When an isolated slab with 6 metal-atom layers built from bulk antipolar Pbca Hf₀.₅Zr₀.₅O₂ in the (100) orientation (indexed on a 10.0 × 5.2 × 5.1 Å cell, Hf and Zr in alternate planes, with 2 × (O replaced by 2 F) on each face per 27 Å² cell) is calculated with r²SCAN on r²SCAN+rVV10 geometries (remark: not checked against measurements), the surface energy γ (mean of both faces, relative to the crystal and free HF and H2O at 0 K) is -1.16 J/m2, the ΔE vs. bulk m-phase (P21/c) and free HF and H₂O at 0 K is -278.3 meV per cation, the energy of the uncleaved crystal above the bulk monoclinic phase (space group P21/c) is 40.9 meV per cation, the reaction energy relative to the bare film per O replaced by 2 F, consuming HF and releasing H₂O (negative if favorable) is -2.601 eV and the magnitude of the vacuum potential step across the slab is 0.00 eV.
When a Zn atom (bonded to 5 O; 3.52 Å from the defect) at an O vacancy (charge +2; the missing O was bonded to 3 In and 1 Ga; nearest metals Ga at 2.1 Å, In at 2.3 Å, In at 2.4 Å, In at 2.8 Å and Zn at 2.9 Å) in amorphous In-Ga-Zn oxide (In:Ga:Zn = 3:2:1) is calculated with LAK on r²SCAN geometries (remark: such values missed their lab check; a learned potential made the glass; includes a lasting rearrangement of the glass), the ⁶⁷Zn NQCC (C_Q) is 27.1 MHz.
We ran hybrid DFT (HSE06) on Al₀.₆₇Sc₀.₃₃N (wurtzite, anion-site occupancy: C 4.17%, O 4.17%) (stress-free, one quasi-random Al32Sc16C2N44O2 cell) (remark: this method missed its lab check) and found that its calculated bandgap energy (counting any defect levels) is 3.69 eV.
We ran r²SCAN+rVV10 on SiMe3(NHSiMe3) adsorbed on bare Ru(0001) (coverage 0.99 per nm², reacted: split into Si2C5H16N (on Ru) and CH3 (on Ru), 1 Si-C bond opened) (remark: this method missed its lab check; other products may be lower) and found that its ΔE_ads, reactive, from the gas phase (exothermic < 0) is -1.92 eV.
We ran DFT (r2SCAN) on the (Au(Si) + C(Si)) complex in c-Si (charge 0, Cs but nearly C3v symmetry, local vibrational mode: the 2nd highest of 2) and found that its change in harmonic wavenumber when the defect's carbon-12 atom is replaced by carbon-13 is -20.1 cm-1.
When the electron-induced dipolar dissociation of gaseous CS₂ into S⁻ and CS⁺ is calculated with B2GP-PLYP-D3(BJ)//ωB97X-D3(BJ) (remark: not checked against measurements; spin-contaminated), the thermochemical threshold at 0 K is 14.11 eV.
We ran optB88-vdW//rev-vdW-DF2 on SiClF₃* on Ni/Si-terminated NiSi(111) (remark: the same calculation in rev-vdW-DF2 missed its lab check) and found that its adsorption energy, with more negative values meaning stronger binding is -0.37 eV and its formation energy w.r.t. HF(g) + SiH₄(g) + HCl(g) + H₂(g) is -5.19 eV.
When a Ga atom (bonded to 4 O at 1.81 to 1.92 Å) in amorphous InGaZnO4 of low density (4.75 g/cm³) (defect-free, quenched sample 8) is calculated with LAK on r²SCAN geometries (remark: such values missed their lab check; a learned potential made the glass), the ⁷¹Ga quadrupole coupling constant (C_Q) is -16.9 MHz.
When TiO₂ in the anatase structure with 1 interstitial Ga accompanying 3 Ga-for-Ti substitution per 16 formula units (lowest arrangement found, stress-free, space group P1, the ideal anatase cell's axes a ≤ b, single domain at 0 K and fixed strain) is calculated with DFT-PBEsol (remark: the same calculation in r2SCAN+rVV10 missed its lab check; the cell is polar, so this may be a frozen ferroelectric's response), the secant permittivity along b between ±1 MV/cm is 70.4, the induced polarisation along the b axis at 1 MV/cm, in the stiffer sense is 5.20 μC/cm², the volumetric capacitive energy density at 1 MV cm⁻¹ along b, for the field sign giving the smaller induced polarization is 2.63 J/cm³, the b-axis polarisation at 1 MV/cm relative to zero field (softer sense) is 7.10 μC/cm² and the energy storage density at 1 MV/cm along b, in the softer direction is 3.91 J/cm³.
When the band of the antisymmetric deformation of CH3 bonded to Si (6 modes per cell) at the reacting site after the step N-H* + SiMe3(NMe2) → N-SiMe3* + HNMe2 on AlN(10-10) with all Al on-top sites singly occupied by NH₂ and all N on-top sites by H (0.9 nm² cell) is calculated with DFT-PBEsol (remark: the product may have lower forms), the intensity-weighted harmonic frequency ΣI_iω_i/ΣI_i is 1381 cm-1.
When the aqueous oxidation of the Si-H bond of Si(OSiH3)3-H (a cluster model of silicon's native oxide) by H2O2 with H3O⁺ (3 further explicit waters, etchant at 1 mol/L, its parts already together, an alternative to the lowest path found, one-step oxidation) is calculated with r²SCAN-D4/SMD//B3LYP-D4 (remark: this method missed its lab check), the Gibbs free energy of activation ΔG‡ at 25 °C for the greatest climb from the reactants or any previously reached minimum is 88.0 kJ mol⁻¹.
When an O atom (bonded to Ru) of intact adsorbed RuO4 on (111) face of TiN with a full O adlayer, one-third H-capped, occupying the positions of the missing next N layer (coverage 1.08 per nm²) is calculated with r²SCAN ΔSCF on r²SCAN+rVV10 geometries (remark: not checked against measurements; an idealized termination; partly dissociated, with a bond stretched by over 18%; a bond of the surface opens; a charge-transfer final state, so the main line may lie higher), the BE(O 1s) + Φ(adsorbate-free surface) − BE(O 1s, O bonded to Ru in RuO₄ gas) is -5.64 eV and the core-hole screening part of the O 1s CLS relative to O bonded to Ru in an isolated RuO₄ molecule, with the pre-adsorption surface work function added to the binding energy is -3.39 eV.
When the reaction ring-C6* → chain-C6* on Si-terminated C54-TiSi2(111) (chain-C6: a chain of bare carbon atoms, ring-C6: a ring of bare carbon atoms) is calculated with rev-vdW-DF2 (remark: this method missed its lab check; the surface itself rearranges), the activation energy from the adsorbed reactant is 1.08 eV.
When the reaction O-H* + SiMe2(nBu)(NMe2) → O-SiMe2(nBu)* + HNMe2 (SiMe2(nBu)(NMe2) = butyl(dimethylamino)dimethylsilane) on amorphous Al₂O₃ surface with an OH density of 7.2 nm⁻² (2.22 nm² cell, gas at 10 Pa) is calculated with transition-state theory on r²SCAN+rVV10 (remark: not checked against measurements; one patch of a glass that a learned potential made; the slab has a lower form), the Arrhenius activation energy for product desorption into the gas phase at 250 °C is 0.31 eV, the log10 of the product desorption prefactor in s⁻¹ (250 °C) is 15.5 and the 250 °C desorption rate constant of the gaseous product, as log10(k/s⁻¹) is 12.5.
We ran PBEsol ΔSCF on r²SCAN+rVV10 geometries on an O atom (in C2H6GaO3; bonded to H and O; accepting 2 H bonds from O, donating an H bond to O) of the adsorbed product of the step O-GaMe2* + O3 → O-GaMe(CH2-OOOH)* (earlier: GaMe3 binds at O-H and loses Me as CH4) on hydroxylated α-cristobalite SiO₂(101) (single silanols, 4.9 OH/nm²) (coverage 0.61 per nm²) (remark: its lab check passed, but had no case like this; the product may have lower forms) and found that its O 1s binding energy (referenced to the vacuum level of the adsorbate-free surface, calibrated to one measured line) is 538.69 eV and its O 1s chemical shift referenced to the substrate's own O 1s line is 0.75 eV.
We ran transition-state theory on r²SCAN+rVV10 (no better than guessing on published processes) on the initial uptake of HfCl4 after the inhibitor butyl(dimethylamino)dimethylsilane (100 Pa; a full layer wherever it stays) on clean W(110) vs. amorphous SiO₂ with 4.1 OH/nm² (precursor at 10 Pa) (remark: this method missed its lab check on sticking probabilities; first steps on ideal surfaces, not a film's selectivity; one patch of a glass that a learned potential made; the slab has a lower form; this approach missed its lab check on selectivity; uptake on SiO2 may be too high; uptake on W(110) is rough) and found that its lg of the substrate-to-substrate uptake rate ratio, W(110) divided by SiO₂, T = 150 °C is 4.8.